{"compound": "MgMn2O8", "space_group": "P-3m1", "method": "r2SCAN+D3(BJ)", "unit-cell parameter a [Å]": 5.544, "lattice constant c [Å]": 5.603, "crystal density [g/cm3]": 2.919, "mean nearest-neighbour distance [Å]": 1.629}
{"compound": "TaWC2", "space_group": "Imm2", "system": "on the lattice of TaWN2", "method": "r²SCAN", "bulk modulus B0 [GPa]": 413}
{"compound": "Hf2VAl", "space_group": "P4/mmm", "system": "on the lattice of Hf2VIn", "method": "r²SCAN", "remark": "doubtful: the cells may be in different spin or electronic states, so their differences needn't come from the stated change", "N(E) within ~0.2 eV of EF [states/eV per atom]": 0.470, "average Fermi velocity [10⁵ m/s]": 3.318}
{"compound": "VCrPt6", "space_group": "P4/mmm", "system": "-1.5% biaxial strain in the (001) plane", "method": "HSE06", "average in-plane stress (σxx + σyy)/2 (tensile > 0) [GPa]": -4.873}
{"compound": "BaTaP2", "space_group": "R-3m", "method": "r2SCAN+SOC", "N(E) within ~0.2 eV of EF [states/eV per atom]": 0.551, "average Fermi velocity [10⁵ m/s]": 4.302}
{"compound": "Li2GeI4", "space_group": "I4/mmm", "method": "rev-vdW-DF2", "lowest Γ-point phonon frequency excluding acoustic modes (imaginary reported as negative) [cm^-1]": -153.0}
{"compound": "C2H7N3O2", "space_group": "P-1", "system": "-2.4% biaxial strain in the (010) plane", "method": "rVV10", "E(ε) − E(0) [meV atom⁻¹]": 1.005, "average in-plane stress (σxx + σyy)/2 (tensile > 0) [GPa]": -0.922}
{"compound": "hafnium triselenide", "space_group": "P21/m", "system": "+0.75% uniaxial strain along [010]", "method": "rev-vdW-DF2", "average volume per atom [Å³/atom]": 24}
{"compound": "K2MnGeF6", "space_group": "R-3", "method": "DD-RSH-CAM", "maximum local spin moment [μB]": 4.717}
{"compound": "LiGa3", "space_group": "Pm-3m", "method": "HSE06", "formation enthalpy [eV per atom]": -0.2}
{"compound": "BaAg2SiSe2Te2", "space_group": "Fmm2", "method": "SOGGA", "average volume per atom [Å³/atom]": 27}
{"compound": "MnRh2SO8", "space_group": "P2/m", "method": "r²SCAN", "mean distance d_avg of the 6 nearest atoms from the S site [Å]": 1.703}